We ran DFT-HSE06 on monoclinic RuLu2O5 (C2/m, no. 12) and found that its formation energy from the elements is -2.70 eV atom⁻¹.
We ran r2SCAN+U on monoclinic W2BaO6 (C2/m, no. 12) (remark: the magnetic order is undecided) and found that its magnetization M is 0.22 μB per atom.
We ran DFT-PBEsol on the (001) surface of BaCoZnAs2 (I-4m2) and found that its surface energy per unit area is 0.66 J/m².
When Li2Al2VO5 (R3m) is calculated with r2SCAN+U, the shear modulus μ is 85 GPa and the Young's modulus is 213 GPa.
When triclinic Al3CuTe5 (P1, no. 1) is calculated with BEEF-vdW, the ρ_calc is 4.64 g/cm^3.
We ran DFT-r2SCAN on tetragonal Mn5V7C4 (P4/mmm, no. 123) and found that its ρ_calc is 6.30 g/cm^3, its cohesive energy Ec is 5.34 eV atom⁻¹ and its electronic density of states at the Fermi level N(EF) is 0.451 per eV per atom.
When tetragonal Co2KN2(001) surface (I4/mcm, no. 140) is calculated with DFT-r2SCAN, the WF is 1.12 eV.
When cubic Laves phase Co2Zr is calculated with DFT-r2SCAN, the magnetization M is 0.68 μB per atom.